Calculated properties

1. α-cristobalite SiO2(101) with 4.9 single silanols per nm², reaction O-Co(C5H5)* + H2S → O-Co(SH)* + CpH (co-reactant's ligand exchange; following O-H* + CoCp2 → O-Co(C5H5)* + CpH; the grafted Co is bonded to one O and one OH of the surface), 1.63 nm² cell: transition-state theory on rev-vdW-DF2//r²SCAN+rVV10 (remark: r2SCAN+rVV10 missed its lab check on barriers; a higher saddle may lie on the way; a spin crossing wasn't calculated; the products lie above the transition state; the reference surface isn't in its lowest form) log10[k(100 °C)/s⁻¹], starting from the adsorbed state 5.8, log10[k(200 °C)/s⁻¹], starting from the adsorbed state 7.2, log10[k(300 °C)/s⁻¹], starting from the adsorbed state 8.2, log10[k(400 °C)/s⁻¹], starting from the adsorbed state 8.8